Simulation summary

| Formula | Case | Theory | Remark | Result |
|---|---|---|---|---|
| neutral Na atom interacting with a neutral Y atom in vacuum | lowest-energy state found, zero impact parameter, as a function of c.m. collision energy | scalar-relativistic CCSD(T) | not checked against measurements | distance of closest approach (at 1 eV) 2.383 Å; distance of closest approach (at 3 eV) 1.991 Å; distance of closest approach (at 10 eV) 1.606 Å; distance of closest approach (at 30 eV) 1.290 Å; distance of closest approach (at 100 eV) 0.950 Å; distance of closest approach (at 300 eV) 0.700 Å |
| amorphous InGaZnO4 | In atom (with a share of the trapped electrons; neighbours O at 2.11, 2.16 and 2.34 Å; nearest metal Ga at 2.62 Å; 1.58 Å from the defect) at an O vacancy (charge 0; the missing O was bonded to 1 In, 1 Ga and 1 Zn; nearest metals In at 1.6 Å, Ga at 1.6 Å, Zn at 2.7 Å, Zn at 3.1 Å and Ga at 3.4 Å) | DFT (r2SCAN) | such values missed their lab check, which had only other elements; a learned potential made the glass; the sign means little, as η is near 1 | quadrupole coupling C_Q of ¹¹⁵In 406 MHz; field-gradient asymmetry η 0.95 |
| amorphous Si3N4 with 4.3 NH2 and 4.3 NH per nm² | reaction N-H* + MoO2Cl2 → N-MoO2Cl* + HCl at a full inhibitor layer of butyltrihydroxysilane (bound by Si(nBu)(OH)3 + NH2* → SiC4H11O3* + NH3; 3.4 per nm²), less one molecule per cell,, 1.16 nm² cell, gas at 10 Pa | transition-state theory on HSE06-D3(BJ)//r²SCAN+rVV10 | not checked against measurements; an unconfirmed saddle; its edge-sharing tetrahedra may be unusually reactive; one patch of a glass that a learned potential made; the reference layer relaxed to a lower form; the slab has a lower form; with estimated vibrations | Arrhenius activation energy of the reaction from the adsorbed state (400 °C) 0.31 eV; log10 of the rate constant of the reaction from the adsorbed state in s⁻¹ (400 °C) 10.9; log10 of the reaction probability per collision (400 °C) -0.5 |
| m-HfO2 (001) slab in vacuum (P21/c, 6 cation layers) | each surface carrying 2 added H2O per 26 Å² | HSE06 on r²SCAN+rVV10 geometries | this method missed its lab check; sensitive to the arrangement of H; the k-mesh can miss a band edge | ionisation energy (from the bulk band edge, mean of both faces) 6.99 eV |
| CH3CH2I on the (0001) surface of ruthenium precovered with 5.9 CH3 species per nm² | in-plane cell area 1.02 nm² | rev-vdW-DF2 | - | net Bader charge on the adsorbate 0.03 e; work function change on adsorption -0.19 eV; highest harmonic wavenumber of the adsorbate 3058 cm-1 |
| amorphous SiO2 surface with an OH density of 4.1 nm⁻² | reaction [C6H4N3]* + HfCp(NMe2)3 → NMe2* + [C6H4N3]Hf(C5H5)(NMe2)2 (HfCp(NMe2)3 = (cyclopentadienyl)tris(dimethylamido)hafnium) at a full inhibitor layer of benzotriazole (bound by benzotriazole + OH* → C6H4N3* + H2O; 2.1 per nm²), at a gas pressure of 10 Pa, in a 1.45 nm² simulation cell | transition-state theory on r²SCAN+rVV10 | not checked against measurements; an unconfirmed saddle; one patch of a glass that a learned potential made; the separated products may be too high; the slab has a lower form; with estimated vibrations | log10 of the net rate per site in s⁻¹, ignoring competing reactions (150 °C) -8.9; log10 of the net rate per site in s⁻¹, ignoring competing reactions (250 °C) -8.2; log10 of the net rate per site in s⁻¹, ignoring competing reactions (350 °C) -7.7 |
| CH3N* → CH3* + N* on the Si-terminated tetragonal MoSi2(112) surface | - | harmonic transition-state theory on RPBE//rev-vdW-DF2 | the surface itself rearranges | log10 of the backward rate constant in s⁻¹ (300 °C, per site at unit coverages) -10.6 |
| N on O's site in amorphous In-Ga oxide (In:Ga = 1:1) | at an O site originally bonded to Ga at 1.88 Å, Ga at 1.93 Å, In at 2.17 Å | HSE06 (relaxed in HSE06) | a learned potential made the glass; not checked against measurements, and a related check on crystals missed; one site in one model | reaction energy of filling the O vacancy (negative if favourable) (from ½N2, charge 0 when empty and -1 when filled, Fermi level at the conduction band minimum) 0.27 eV; reaction energy of filling the O vacancy (negative if favourable) (from ½N2, charge +2 when empty and -1 when filled, Fermi level at the conduction band minimum) 0.90 eV |